rev-vdW-DF2 on r2SCAN+rVV10 geometries predicts that single Mo atom on free-standing monolayer 1H-WS2 with a V_WS3 vacancy complex (one W and three neighbouring S, cut from the upper face) (remark: not checked against measurements; the top is a crossing of two electronic states; assumes that the spin changes freely; leaving the opening costs more) has an out-of-plane diffusion barrier across the sheet from the top side, from the landing site of 0.13 eV, a through-layer migration barrier for an atom landing on the lower face, relative to its landing site of 0.97 eV and an activation energy for penetration of the sheet from its lowest-energy site of 0.99 eV. LAK on r2SCAN geometries gives a Zn atom (bonded to 4 O; 2.32 Å from the defect) at interstitial H (charge -1; as H on metal; nearest metals Ga at 1.5 Å, Zn at 2.2 Å, Zn at 2.3 Å, Zn at 2.9 Å and Zn at 3.4 Å) in amorphous oxide of Ga and Zn in the atomic ratio 1:2 (remark: such values missed their lab check; a learned potential made the glass; usually not the lowest form at this charge; the sign means little, as η is near 1) a ⁶⁷Zn quadrupolar coupling constant C_Q of 21.4 MHz. rev-vdW-DF2 gives the reaction IrCp(CO)2* + H* → Ir(CO)2* + CpH* on Ir(111) (remark: this method missed its lab check; the saddle is only one stage's, and another may be higher; a lower path, on which other bonds change too, may exist; DFT didn't follow the whole path) an activation energy relative to the separately adsorbed reactants of 1.23 eV. harmonic transition-state theory on r2SCAN+rVV10//rev-vdW-DF2 gives the reaction cyclo[C(CH2CH3)(SiH3)CHCHCHCH]* → cyclo[C(CH2CH3)(SiH2)CHCHCHCH]* + H* on Si-terminated IrSi(011) (axes b < a < c) (remark: the same calculation in rev-vdW-DF2 missed its lab check on barriers; a much lower path may exist; it probably has a faster way to split; only an estimate, as no saddle converged) a log10 of the rate constant of the forward reaction in s⁻¹ at 200 °C of -1.0, a log10 of the rate constant of the forward reaction in s⁻¹ at 300 °C of 1.5, a log10 of the rate constant of the forward reaction in s⁻¹ at 400 °C of 3.2, a log₁₀(k_−1/s⁻¹), reverse step, per site with θ = 1 for each reacting adsorbate, T = 300 °C of -13.6 and a log10 of the reaction probability per incident gas molecule at 300 °C of -0.1. transition-state theory on rev-vdW-DF2//r2SCAN+rVV10 predicts that the reaction NH2* + BuSH → SBu* + NH3 (BuSH = butanethiol) on amorphous Si2N2O with 1.7 NH2, 3.4 OH and 3.4 NH per nm² (1.18 nm² cell, gas at 10 Pa) (remark: this method missed its lab check on sticking probabilities; its edge-sharing tetrahedra may be unusually reactive; one patch of a glass that a learned potential made; the slab has a lower form) has an E_a(from adsorbed state, 250 °C) in the Arrhenius rate law of 1.19 eV, a common logarithm of the forward reaction rate coefficient (per second, from the adsorbed state) at 250 °C of 0.1, a log10(k_rev/s⁻¹) at 250 °C of 3.6 and a log10 of the reactive sticking probability at 250 °C of -11.5. r²SCAN gives Al-terminated θ-CuAl2(001) with 8.3 O atoms per nm², deposited at random and annealed (mean of 2 samples, 144 Å² surface cell) (remark: not checked against measurements) a share of surface-reflected electrons that conserve k∥ of 0.55 and an interband reflection fraction for electrons of 0.38. r2SCAN+rVV10 predicts that atomic H adsorbed on amorphous Si3N4 with 4.3 F and 4.3 NH per nm² (coverage 0.86 per nm²) (remark: not checked against measurements; one small patch, and a learned potential made the glass; the surface is metastable, as it has a lower form) has an E_ads (negative for stable adsorption) of -0.76 eV and an adsorption energy E_ads, with ½ E(H2) as the adsorbate reference of 1.58 eV. HSE06 on r2SCAN+rVV10 geometries gives a van der Waals stack of two oppositely oriented HfS2 monolayers in the AbC AcB arrangement (under a vertical pressure of 1 GPa, sites lettered from the bottom, anions in capitals) (remark: not checked against measurements) a V_top − V_bottom (mean electrostatic potential at each layer's atoms) of 18.4 mV. CCSD(T)//ωB97X-D3(BJ) predicts that the gas-phase dissociative electron attachment e⁻ + Te(SiMe3) → Te + SiMe3⁻ (remark: not checked against measurements) has a thermochemical reaction threshold ΔE(0 K) of 1.93 eV. r2SCAN on r2SCAN+rVV10 geometries predicts that a free-standing (110) film of 2 cation layers cut from tetragonal (P42/nmc) ZrO2 (indexed on a 3.6 × 3.6 × 5.2 Å cell, bare, held to its symmetry) (remark: not checked against measurements; keeps its phase only while its symmetry is held) has a γ_surf (mean of both faces) of 2.69 J/m^2, an energy above the bulk monoclinic (P21/c) polymorph of 2303.8 meV per cation and an abs. face-to-face vacuum-level offset of 0.00 eV. r2SCAN+rVV10 gives the reaction Si-N + H2 → Si-H + H-N of one molecule with one Si-N bond in amorphous SiBCN with 8% H (modelled as Si28B24N54C8H10) (at one 1.86 Å bond picked for a low transition state, with the attacked Si bonded to 3 N and 1 C, and the leaving N to 3 Si at angles of 107° and 119° to the bond, before the molecule comes) (remark: the glass is a bond-switching model) a partial charge of the attacked silicon from Bader analysis of 2.89 e and a q_Bader(leaving N) of -2.25 e. harmonic transition-state theory on optB88-vdW//rev-vdW-DF2 predicts that splitting off of C from adsorbed CHC, leaving adsorbed CH, on Si-terminated tetragonal WSi2(112) (remark: the same calculation in rev-vdW-DF2 missed its lab check on barriers; a much lower path may exist) has a log10 of the rate constant of the forward reaction in s⁻¹ at 200 °C of -7.2, a log10 of the rate constant of the forward reaction in s⁻¹ at 300 °C of -3.6 and a log10 of the rate constant of the forward reaction in s⁻¹ at 400 °C of -1.0. r2SCAN+rVV10 predicts that the reaction As2(g) → As2* (adsorption of a growth species) on clean β2(2×4)-reconstructed GaAs(001) (2.55 nm² cell) (remark: not checked against measurements) has a ΔE_ads (negative when energetically favorable) of -1.45 eV. scalar-relativistic r2SCAN gives an isolated pair of neutral As and Cs atoms (lowest electronic state found, classical scattering by the repulsive part of the potential, by centre-of-mass energy) (remark: not checked against measurements) a momentum-transfer cross section at 100 eV of 5.26 Å², a momentum-transfer cross section at 300 eV of 3.22 Å², a momentum-transfer cross section at 1000 eV of 1.76 Å² and a momentum-transfer cross section at 3000 eV of 0.917 Å². B2GP-PLYP-D3(BJ)//ωB97X-D3(BJ) gives the unimolecular decomposition of TaHCl2(g) to TaCl2(g) and H(g) (remark: not checked against measurements; a ground state's spin is unsure) a dissociation energy at 0 K of 3.01 eV. r2SCAN+rVV10 predicts that tetragonal-phase (P4mm) BaTiO3(001) with SrO-terminated SrRuO3(001) top and bottom contacts shorted together (17 cation planes thick, ending in TiO2, at -3% biaxial strain, cubic perovskite SrRuO3 strained to fit the film, abrupt single-domain model, planes counted from the interface that the polarization points away from) (remark: not checked against measurements) has a local cation–anion polar displacement normal to the interface at cation plane 13 of 0.19 Å, a local cation–anion polar displacement normal to the interface at cation plane 14 of 0.17 Å, a local cation–anion polar displacement normal to the interface at cation plane 15 of 0.19 Å, a local cation–anion polar displacement normal to the interface at cation plane 16 of 0.17 Å and a local cation–anion polar displacement normal to the interface at cation plane 17 of 0.16 Å. HSE06 predicts that a manganese substitutional on gallium in wurtzite GaN (charge -1, 5 unpaired electrons) has an interatomic separation r(Mn-N) for the 3 N atoms closest to Mn of 2.06 Å, a longitudinal force constant Φ_L(Mn–N) for the 3 N atoms nearest to Mn of 6.7 eV/Å², a d(Mn–N) for the 4th nearest N atom of 2.07 Å and a Mn–N stretching force constant for the 4th nearest N atom of 6.0 eV/Å². PBE0-D3(BJ)/SMD//B3LYP-D4 gives Si–C bond scission in Si(OH)2F-CH3, a molecular model of low-k organosilicate glass, via acidic hydrolysis with H3O⁺ in water (3 further explicit waters, etchant at 1 mol/L, associative path) (remark: this method missed its lab check; probably too high, as the hydronium must stay beside the bond) a free energy of the pre-reaction complex with respect to the isolated reactants at 25 °C of 26.4 kJ/mol, a ΔG_TS1 relative to the sum of the isolated reactants (Si–O bond making, T = 25 °C) of 67.9 kJ/mol, a ΔG(INT) vs. separated reactants (adduct, 25 °C) of 67.4 kJ/mol, a ΔG‡ of TS2 for Si–C cleavage with 2 H transfers at 25 °C, measured from the separated reactants of 188.3 kJ/mol and a G(product complex) − G(separated reactants) at 25 °C of -43.0 kJ/mol. ωB97M-V/SMD//B3LYP-D4 predicts that the aqueous cleavage of the Si-B bond of Si(OH)3-BH3⁻ (a cluster model of boron-doped silicon) by OH⁻ (3 further explicit waters, etchant at 1 mol/L, dissociative path) (remark: this method missed its lab check; continuum solvation is poor at so high a charge) has a free energy of the pre-reaction complex with respect to the isolated reactants at 25 °C of 13.5 kJ/mol, a Gibbs energy of the first transition state relative to the separated reactants (Si-B breaks and 2 H transfers, 25 °C) of 138.3 kJ/mol, a relative Gibbs free energy of the intermediate at 25 °C (bond broken and not replaced, separated reactants = 0) of 30.1 kJ/mol, a ΔG of TS2 vs. separated reactants (Si–O formation, 25 °C) of 58.1 kJ/mol and a G(product complex) − G(separated reactants) at 25 °C of -105.0 kJ/mol. HSE06 on r2SCAN geometries predicts that an O atom (bonded to 1 In and 3 Zn; 3.72 Å from the defect) at interstitial H (charge -1; as H on metal; nearest metals In at 1.8 Å, Zn at 2.3 Å, In at 2.8 Å, Zn at 3.0 Å and Zn at 3.1 Å) in amorphous In-Ga-Zn-O (In:Ga:Zn = 4:2:3) (remark: such values missed their lab check; a learned potential made the glass; usually not the lowest form at this charge) has an electric quadrupole coupling constant C_Q of the O-17 nucleus of -3.53 MHz. r2SCAN+rVV10 predicts that a neutral As atom on N's site in clean GaN(0001)-2×2 with Ga adatoms (1.05 nm² cell) (remark: this method missed its lab check) has a 6th-to-2nd-layer segregation energy, negative when segregation is favoured of -1.76 eV. r2SCAN + harmonic transition-state theory predicts that regular O atom near the a-HfO2/a-InGaZn4O7 interface (2.7 Å into the amorphous InGaZn4O7 from interface 1, total charge +1, reaction: O-H → H on another O, sought towards the channel's middle) (remark: one path at one site in one model; only H's modes are counted, with one too many at the saddle; no tunnelling; not checked against measurements) has a hydrogen-to-deuterium isotope effect on the forward reaction rate at 125 °C of 2.4, a hydrogen-to-deuterium isotope effect on the forward reaction rate at 400 °C of 1.6, a reverse H/D kinetic isotope effect at 125 °C of 2.6 and a reverse H/D kinetic isotope effect at 400 °C of 1.7. HSE06-D3(BJ)//r2SCAN+rVV10 predicts that the reaction [C5H7O2]* + MoOCl4 → Cl* + [C5H7O2]MoOCl3* at a full inhibitor layer of acetylacetone (enol) (bound by Hacac + OH* → C5H7O2* + H2O; 3.6 per nm²) on a-Al2O3 (7.2 OH/nm²) (1.11 nm² cell) (remark: not checked against measurements; a higher saddle may lie on the way; an unconfirmed saddle; one patch of a glass that a learned potential made; the adsorbed precursor is ionized, so this holds only at about one per cell; the slab has a lower form) has an activation barrier relative to the adsorbed state of 3.23 eV. ωB97X-D3(BJ) gives gaseous MoO2(acac)2 (name: bis(acetylacetonato)dioxomolybdenum) a Hirshfeld charge of the molybdenum atom of 0.93 e, a q_Hirshfeld of each terminal O on the central Mo of -0.34 e and a Hirshfeld charge on each acetylacetonato ligand of -0.12 e. r²SCAN predicts that S substituting for Ni at the coincidence interface of Si-terminated NiSi2(111) with Ti-terminated TiN(111) (substituting on the most compressed Ni site, one solute atom per 0.88 nm², matched at 7:12 surface cells, rotated by 10.9°, TiN strained by -2.8% and -2.8%) (remark: not checked against measurements; an idealized interface, with no sites tried inside the TiN; the solute relaxes over 1 Å off that site) has an E_seg relative to a substitutional site in bulk NiSi2 (negative if bound) of -2.03 eV. PW6B95-D3(BJ)//ωB97X-D3(BJ) predicts that the gas-phase silylation Al(CH3CH(CH3)O)(CH3)2 + Si2H6 → Al(CH3CH(CH3)O)(SiH3)(CH3) + SiH3CH3 (remark: not checked against measurements) has an activation enthalpy ΔH‡ at 298 K for the singlet pathway from isolated reactants of 124.8 kJ/mol. HISS gives oxygen vacancy in amorphous In–Ga–Zn–O (In:Ga:Zn = 1:4:1) (mean over sites, Fermi level at the conduction band minimum, against ½O2) (remark: a learned potential made the glass; not checked against measurements) an E_f (q = +2) of 5.12 eV. LDA gives O-deficient, Gd-doped monoclinic ZrO2 (P21/c), 6.25% of cation sites holding Gd and 1.56% of O sites empty for charge neutrality (clamped to the polar phase's (001) plane at +2% biaxial strain, in its own lowest orientation, one quasi-random Zr30Gd2O63 cell) (remark: not checked against measurements) an energy relative to the polar o-phase (Pca2_1) film of -59.4 meV per formula unit. r2SCAN+rVV10 gives the ligand transfer F* + Hhfac → hfac* + HF, which hands hfac to a top Hf atom (originally bonded to 6 F) on HfF4(-111) (1.78 nm² cell) a r(O–Hf) for the newly formed bond, product of 2.09 Å. CCSD(T)//ωB97X-D3(BJ) predicts that the process VOBr3(g) + e⁻ → VBr3(g) + O⁺(g) + 2e⁻ (remark: not checked against measurements; some of this molecule's thresholds have a large triples correction) has a thermochemical reaction threshold ΔE(0 K) of 19.61 eV. PBE0-D3(BJ)//ωB97X-D3(BJ) gives ion-pair production in the gas phase (e + GeHF2 → GeHF⁺ + F⁻ + e) (remark: not checked against measurements) a thermochemical reaction threshold ΔE(0 K) of 10.26 eV. PBEsol + Boltzmann transport with a constant mean free path predicts that NaZnSb (P4/nmm, #129) (r2SCAN structure) (remark: the same calculation in r2SCAN missed its lab check; it has a gap, or nearly one, in some functional, so may be no metal; so anisotropic that a polycrystal's value can lie far from the mean) has an ordinary R_H (B ∥ a, B → 0, 295 K) of 152 ×10⁻¹⁰ m³/C, a normal Hall coefficient at 295 K in a weak magnetic field parallel to c (negative for n-type conduction) of -8.08 ×10⁻¹⁰ m³/C and a direction-averaged ordinary low-field Hall coefficient R_H at 295 K (negative for electrons) of 98.8 ×10⁻¹⁰ m³/C.